Calculated properties

| formula | space group | system | theory | remark | result |
|---|---|---|---|---|---|
| Os | P63/mmc, No. 194 | isolated 0.65 nm thick (0001) slab, thickness: 3 atomic layers, top-side adsorbate: ordered N at 7.7 atoms/nm², temperature: 300 K, transport direction: [11-20] | r2SCAN meta-GGA | not checked against measurements | width-normalized ballistic conductance at ΔEF = -0.2 eV 8.43 G₀/nm; width-normalized ballistic conductance at ΔEF = -0.1 eV 9.29 G₀/nm; width-normalized ballistic conductance at ΔEF = +0.1 eV 9.34 G₀/nm; width-normalized ballistic conductance at ΔEF = +0.2 eV 8.88 G₀/nm |
| Al3Zr | I4/mmm, No. 139 | isolated 3.66 nm thick (001) slab, D0_23, 25-layer slab, both surfaces Al-terminated, cut 2.14 Å above the underlying Al/Zr layer, T = 300 K, transport along [110] | PBEsol + non-self-consistent spin-orbit coupling on rescaled r2SCAN geometries | not checked against measurements | width-normalized ballistic conductance 21.0 G₀/nm; ballistic conductance per unit area 0.446 ×10¹⁵ S/m²; ballistic conductance per area normalized to the bulk value 1.03; relative conductivity σ/σ_bulk (constant-τ approximation, same τ for both) 0.943 |
| Rh | Fm-3m, No. 225 | isolated 1.21 nm thick (110) slab, thickness: 9 atomic layers, top-side adsorbate: ordered H at 9.8 atoms/nm², temperature: 300 K, transport direction: [001] | r2SCAN meta-GGA | not checked against measurements; magnetic here, unlike the bulk, perhaps spuriously; functionals differ widely on its moments | width-normalized ballistic conductance 17.9 G₀/nm; ballistic conductance per unit area 1.15 ×10¹⁵ S/m²; ballistic conductance per area normalized to the bulk value 0.482; relative conductivity σ/σ_bulk (constant-τ approximation, same τ for both) 0.246; majority-spin ballistic conductance fraction G_maj/(G_maj + G_min) 52 %; ballistic conductance ratio G/G_clean (same crystallographic direction) 0.788 |
| TaC | Fm-3m, No. 225 | isolated 0.89 nm thick (100) slab, 4-atomic-layer film with current flowing along [011] at 300 K | PBEsol on rescaled r2SCAN geometries | not checked against measurements | width-normalized ballistic conductance at ΔEF = -0.2 eV 11.1 G₀/nm; width-normalized ballistic conductance at ΔEF = -0.1 eV 11.4 G₀/nm; width-normalized ballistic conductance at ΔEF = +0.1 eV 11.9 G₀/nm; width-normalized ballistic conductance at ΔEF = +0.2 eV 12.2 G₀/nm |
| RhSi | Pnma, No. 62 | isolated 1.91 nm thick (001) slab, slab of 24 atomic planes cleaved to leave Si 0.93 Å above the underlying Rh plane on each face, conduction along [010] at 300 K | PBEsol + non-self-consistent spin-orbit coupling on rescaled r2SCAN geometries | not checked against measurements | width-normalized ballistic conductance at ΔEF = -0.2 eV 8.69 G₀/nm; width-normalized ballistic conductance at ΔEF = -0.1 eV 7.17 G₀/nm; width-normalized ballistic conductance at ΔEF = +0.1 eV 12.5 G₀/nm; width-normalized ballistic conductance at ΔEF = +0.2 eV 14.6 G₀/nm |
| Pd2Al3 | P-3m1, No. 164 | isolated 0.42 nm thick (11-20) slab, 2-atomic-layer film with current flowing along [0001] at 300 K | RPBE on rescaled r2SCAN geometries | not checked against measurements | width-normalized ballistic conductance at ΔEF = -0.2 eV 5.07 G₀/nm; width-normalized ballistic conductance at ΔEF = -0.1 eV 5.55 G₀/nm; width-normalized ballistic conductance at ΔEF = +0.1 eV 4.76 G₀/nm; width-normalized ballistic conductance at ΔEF = +0.2 eV 4.04 G₀/nm |
| TiSi2 | Cmcm, No. 63 | isolated 1.78 nm thick (001) slab, 10-atomic-layer film with current flowing along [100] at 300 K | PBEsol on rescaled r2SCAN geometries | not checked against measurements | width-normalized ballistic conductance at ΔEF = -0.2 eV 8.16 G₀/nm; width-normalized ballistic conductance at ΔEF = -0.1 eV 7.49 G₀/nm; width-normalized ballistic conductance at ΔEF = +0.1 eV 5.64 G₀/nm; width-normalized ballistic conductance at ΔEF = +0.2 eV 7.25 G₀/nm |
| PdSi | Pnma, No. 62 | isolated 1.68 nm thick (100) slab, slab of 24 atomic planes cleaved to leave Si 0.97 Å above the underlying Pd plane on each face, conduction along [001] at 300 K | PBEsol on rescaled r2SCAN geometries | not checked against measurements | width-normalized ballistic conductance at ΔEF = -0.2 eV 7.37 G₀/nm; width-normalized ballistic conductance at ΔEF = -0.1 eV 8.30 G₀/nm; width-normalized ballistic conductance at ΔEF = +0.1 eV 6.90 G₀/nm; width-normalized ballistic conductance at ΔEF = +0.2 eV 6.35 G₀/nm |
| TaSi2 | P6222, No. 180 | isolated 2.4 nm thick (0001) slab, 11-atomic-layer film with current flowing along [11-20] at 300 K | PBEsol + non-self-consistent spin-orbit coupling on rescaled r2SCAN geometries | not checked against measurements | width-normalized ballistic conductance at ΔEF = -0.2 eV 11.8 G₀/nm; width-normalized ballistic conductance at ΔEF = -0.1 eV 12.6 G₀/nm; width-normalized ballistic conductance at ΔEF = +0.1 eV 12.1 G₀/nm; width-normalized ballistic conductance at ΔEF = +0.2 eV 11.3 G₀/nm |
| OsAl | Pm-3m, No. 221 | isolated 1.06 nm thick (110) slab, 5-atomic-layer film with current flowing along [001] at 300 K | PBEsol on rescaled r2SCAN geometries | not checked against measurements | width-normalized ballistic conductance 15.4 G₀/nm; ballistic conductance per unit area 1.13 ×10¹⁵ S/m²; ballistic conductance per area normalized to the bulk value 0.890; relative conductivity σ/σ_bulk (constant-τ approximation, same τ for both) 0.662 |
| Ta2N | P-3m1, No. 164 | isolated 2.45 nm thick (0001) slab, slab of 15 atomic planes cleaved to leave Ta 1.26 Å above the underlying N plane on each face, conduction along [1-100] at 300 K | PBEsol on rescaled r2SCAN geometries | not checked against measurements | width-normalized ballistic conductance at ΔEF = -0.2 eV 20.9 G₀/nm; width-normalized ballistic conductance at ΔEF = -0.1 eV 19.5 G₀/nm; width-normalized ballistic conductance at ΔEF = +0.1 eV 17.1 G₀/nm; width-normalized ballistic conductance at ΔEF = +0.2 eV 17.1 G₀/nm |
| W2N | I41/amd, No. 141 | isolated 0.64 nm thick (100) slab, 3-atomic-layer film with current flowing along [001] at 300 K | RPBE on rescaled r2SCAN geometries | not checked against measurements | width-normalized ballistic conductance at ΔEF = -0.2 eV 3.87 G₀/nm; width-normalized ballistic conductance at ΔEF = -0.1 eV 4.46 G₀/nm; width-normalized ballistic conductance at ΔEF = +0.1 eV 3.84 G₀/nm; width-normalized ballistic conductance at ΔEF = +0.2 eV 4.87 G₀/nm |
| Co | Fm-3m, No. 225 | isolated 3 nm thick (111) slab, 15-atomic-layer film with current flowing along [10-1] at 300 K | r2SCAN on rescaled PBEsol geometries | not checked against measurements | width-normalized ballistic conductance 44.5 G₀/nm; ballistic conductance per unit area 1.13 ×10¹⁵ S/m²; ballistic conductance per area normalized to the bulk value 0.872; relative conductivity σ/σ_bulk (constant-τ approximation, same τ for both) 0.854; majority-spin ballistic conductance fraction G_maj/(G_maj + G_min) 50 % |
| CoSi | P213, No. 198 | isolated 0.62 nm thick (110) slab, 12 atomic layers, Si-terminated on both faces and cut 0.58 Å above the next Co/Si layer, ordered N adlayer of 3.7 atoms/nm² on the top face, 300 K, current along [001] | RPBE on rescaled r2SCAN geometries | not checked against measurements; functionals differ widely on its moments | width-normalized ballistic conductance at ΔEF = -0.2 eV 2.19 G₀/nm; width-normalized ballistic conductance at ΔEF = -0.1 eV 1.97 G₀/nm; width-normalized ballistic conductance at ΔEF = +0.1 eV 2.36 G₀/nm; width-normalized ballistic conductance at ΔEF = +0.2 eV 2.50 G₀/nm |
| Os2Al3 | I4/mmm | free-standing 1.1 nm thick (110) film, 5 atomic layers, 300 K, current along [1-10] | r2SCAN meta-GGA | not checked against measurements | width-normalized ballistic conductance 7.83 G₀/nm; ballistic conductance per unit area 0.553 ×10¹⁵ S/m²; ballistic conductance per area normalized to the bulk value 0.990; relative conductivity σ/σ_bulk (constant-τ approximation, same τ for both) 0.568 |
| OsSi | Pm-3m | free-standing 3.09 nm thick (100) film, 21 atomic layers, both faces Si-terminated, 300 K, current along [011] | PBEsol + non-self-consistent spin-orbit coupling on rescaled r2SCAN geometries | not checked against measurements; functionals differ widely on its moments; run without spin, though it may be magnetic | width-normalized ballistic conductance at ΔEF = -0.2 eV 19.0 G₀/nm; width-normalized ballistic conductance at ΔEF = -0.1 eV 17.4 G₀/nm; width-normalized ballistic conductance at ΔEF = +0.1 eV 15.2 G₀/nm; width-normalized ballistic conductance at ΔEF = +0.2 eV 14.3 G₀/nm |
| NbP | I41md, No. 109 | isolated 0.66 nm thick (112) slab, thickness: 6 atomic layers, non-equivalent faces, top termination: Nb, top-side adsorbate: O (ordered, 3.4 atoms/nm²), T = 300 K, J ∥ [1-10] | RPBE on rescaled r2SCAN geometries | not checked against measurements | width-normalized ballistic conductance at ΔEF = -0.2 eV 1.80 G₀/nm; width-normalized ballistic conductance at ΔEF = -0.1 eV 1.82 G₀/nm; width-normalized ballistic conductance at ΔEF = +0.1 eV 2.06 G₀/nm; width-normalized ballistic conductance at ΔEF = +0.2 eV 2.60 G₀/nm |
| Al3Ir | P63/mmc | free-standing 0.39 nm thick (0001) film, 3 atomic layers, both faces Al-terminated and cut 1.32 Å above the next Al/Ir layer, 300 K, current along [11-20] | RPBE on rescaled r2SCAN geometries | not checked against measurements; very sensitive to the Fermi level; run without spin, though it may be magnetic | width-normalized ballistic conductance at ΔEF = -0.2 eV 2.32 G₀/nm; width-normalized ballistic conductance at ΔEF = -0.1 eV 2.43 G₀/nm; width-normalized ballistic conductance at ΔEF = +0.1 eV 5.46 G₀/nm; width-normalized ballistic conductance at ΔEF = +0.2 eV 4.38 G₀/nm |
| CuAl2 | I4/mcm, No. 140 | isolated 1.12 nm thick (101) slab, atomic layers: 18, termination: Al on Cu (both surfaces), as-cut outer layer spacing: 0.34 Å, adsorbate: H (ordered, top surface), coverage: 4.3 atoms/nm², temperature: 300 K, current direction: [010] | r2SCAN meta-GGA | not checked against measurements | width-normalized ballistic conductance at ΔEF = -0.2 eV 8.47 G₀/nm; width-normalized ballistic conductance at ΔEF = -0.1 eV 8.13 G₀/nm; width-normalized ballistic conductance at ΔEF = +0.1 eV 7.30 G₀/nm; width-normalized ballistic conductance at ΔEF = +0.2 eV 7.78 G₀/nm |
| ZrSi2 | Cmcm, No. 63 | isolated 1.73 nm thick (010) slab, slab of 11 atomic planes cleaved to leave Si 2.14 Å above the underlying Zr plane on each face, conduction along [001] at 300 K | r2SCAN meta-GGA | not checked against measurements | width-normalized ballistic conductance at ΔEF = -0.2 eV 13.4 G₀/nm; width-normalized ballistic conductance at ΔEF = -0.1 eV 13.2 G₀/nm; width-normalized ballistic conductance at ΔEF = +0.1 eV 11.2 G₀/nm; width-normalized ballistic conductance at ΔEF = +0.2 eV 10.6 G₀/nm |
| NiSi | Pnma, No. 62 | isolated 0.67 nm thick (010) slab, thickness: 4 atomic layers, top-side adsorbate: ordered Cl at 3.5 atoms/nm², temperature: 300 K, transport direction: [100] | PBEsol on rescaled r2SCAN geometries | not checked against measurements | width-normalized ballistic conductance at ΔEF = -0.2 eV 3.61 G₀/nm; width-normalized ballistic conductance at ΔEF = -0.1 eV 3.95 G₀/nm; width-normalized ballistic conductance at ΔEF = +0.1 eV 4.75 G₀/nm; width-normalized ballistic conductance at ΔEF = +0.2 eV 5.32 G₀/nm |
| Mo | Im-3m, No. 229 | isolated 0.46 nm thick (111) slab, 5-atomic-layer film with current flowing along [10-1] at 300 K | RPBE on rescaled r2SCAN geometries | not checked against measurements; very sensitive to the Fermi level | width-normalized ballistic conductance 1.47 G₀/nm; ballistic conductance per unit area 0.249 ×10¹⁵ S/m²; ballistic conductance per area normalized to the bulk value 0.213 |
| Ni | Fm-3m, No. 225 | isolated 0.4 nm thick (111) slab, 2-atomic-layer film with current flowing along [10-1] at 300 K | DFT (PBEsol) | not checked against measurements | width-normalized ballistic conductance at ΔEF = -0.2 eV 9.41 G₀/nm; width-normalized ballistic conductance at ΔEF = -0.1 eV 9.30 G₀/nm; width-normalized ballistic conductance at ΔEF = +0.1 eV 9.72 G₀/nm; width-normalized ballistic conductance at ΔEF = +0.2 eV 9.88 G₀/nm |
| Nb3Al | Pm-3n, No. 223 | isolated 0.2 nm thick (100) slab, thickness 1 atomic layer, Al/Nb-terminated on both sides, T = 300 K, transport along the more conducting of the in-plane <100> axes | r2SCAN meta-GGA | not checked against measurements; magnetic here, unlike the bulk, perhaps spuriously; functionals differ widely on its moments; another spin state competes | width-normalized ballistic conductance at ΔEF = -0.2 eV 2.29 G₀/nm; width-normalized ballistic conductance at ΔEF = -0.1 eV 2.50 G₀/nm; width-normalized ballistic conductance at ΔEF = +0.1 eV 2.89 G₀/nm; width-normalized ballistic conductance at ΔEF = +0.2 eV 3.04 G₀/nm |
| Re | P63/mmc, No. 194 | isolated 1.05 nm thick (10-11) slab, 10-atomic-layer slab, Re termination on both sides, each cut 0.35 Å above the adjacent layer, 300 K, current ∥ [11-2-3] | RPBE on rescaled r2SCAN geometries | not checked against measurements | width-normalized ballistic conductance at ΔEF = -0.2 eV 11.5 G₀/nm; width-normalized ballistic conductance at ΔEF = -0.1 eV 10.3 G₀/nm; width-normalized ballistic conductance at ΔEF = +0.1 eV 9.06 G₀/nm; width-normalized ballistic conductance at ΔEF = +0.2 eV 11.1 G₀/nm |
| ZrN | Fm-3m | free-standing 2.29 nm thick (100) film, 10 atomic layers, 300 K, current along [001] | r2SCAN meta-GGA | not checked against measurements | width-normalized ballistic conductance 28.7 G₀/nm; ballistic conductance per unit area 0.971 ×10¹⁵ S/m²; ballistic conductance per area normalized to the bulk value 0.925; relative conductivity σ/σ_bulk (constant-τ approximation, same τ for both) 0.833 |
| MoP | P-6m2, No. 187 | isolated 3.02 nm thick (0001) slab, thickness 19 atomic layers, two Mo-terminated surfaces, plus an ordered top-side N adlayer, areal density 5.5 at./nm², T = 300 K, I ∥ [11-20] | PBEsol on rescaled r2SCAN geometries | not checked against measurements | width-normalized ballistic conductance 20.4 G₀/nm; ballistic conductance per unit area 0.526 ×10¹⁵ S/m²; ballistic conductance per area normalized to the bulk value 0.838; relative conductivity σ/σ_bulk (constant-τ approximation, same τ for both) 0.548; ballistic conductance ratio G/G_clean (same crystallographic direction) 0.847 |
| TiAl | P4/mmm, No. 123 | isolated 1.27 nm thick (110) slab, Miller indices of the four-atom cell, 9-layer slab, Al-terminated on both sides, 300 K, transport along [1-10] | RPBE on rescaled r2SCAN geometries | not checked against measurements; a lower magnetic state may have been missed | width-normalized ballistic conductance at ΔEF = -0.2 eV 12.3 G₀/nm; width-normalized ballistic conductance at ΔEF = -0.1 eV 11.1 G₀/nm; width-normalized ballistic conductance at ΔEF = +0.1 eV 11.2 G₀/nm; width-normalized ballistic conductance at ΔEF = +0.2 eV 11.5 G₀/nm |
| Ru2Al3 | I4/mmm, No. 139 | isolated 1.43 nm thick (001) slab, slab of 10 atomic planes cleaved to leave Al 1.26 Å above the underlying Ru plane on each face, conduction along [010] at 300 K | r2SCAN meta-GGA | not checked against measurements | width-normalized ballistic conductance at ΔEF = -0.2 eV 9.93 G₀/nm; width-normalized ballistic conductance at ΔEF = -0.1 eV 9.46 G₀/nm; width-normalized ballistic conductance at ΔEF = +0.1 eV 8.60 G₀/nm; width-normalized ballistic conductance at ΔEF = +0.2 eV 8.19 G₀/nm |
| NbSi2 | P6222, No. 180 | isolated 1.76 nm thick (0001) slab, 8-atomic-layer film with current flowing along [11-20] at 300 K | RPBE on rescaled r2SCAN geometries | not checked against measurements | width-normalized ballistic conductance at ΔEF = -0.2 eV 9.08 G₀/nm; width-normalized ballistic conductance at ΔEF = -0.1 eV 9.33 G₀/nm; width-normalized ballistic conductance at ΔEF = +0.1 eV 9.66 G₀/nm; width-normalized ballistic conductance at ΔEF = +0.2 eV 9.42 G₀/nm |
| IrSi | Pnma, No. 62 | isolated 1.88 nm thick (001) slab, slab of 24 atomic planes cleaved to leave Si 0.89 Å above the underlying Ir plane on each face, conduction along [100] at 300 K | r2SCAN meta-GGA | not checked against measurements | width-normalized ballistic conductance 3.75 G₀/nm; ballistic conductance per unit area 0.154 ×10¹⁵ S/m²; ballistic conductance per area normalized to the bulk value 0.821; relative conductivity σ/σ_bulk (constant-τ approximation, same τ for both) 0.531 |
| HfN | Fm-3m | free-standing 1.13 nm thick (100) film, 5 atomic layers, 300 K, current along [001] | PBEsol + non-self-consistent spin-orbit coupling on rescaled r2SCAN geometries | not checked against measurements | width-normalized ballistic conductance at ΔEF = -0.2 eV 13.2 G₀/nm; width-normalized ballistic conductance at ΔEF = -0.1 eV 13.2 G₀/nm; width-normalized ballistic conductance at ΔEF = +0.1 eV 12.8 G₀/nm; width-normalized ballistic conductance at ΔEF = +0.2 eV 13.2 G₀/nm |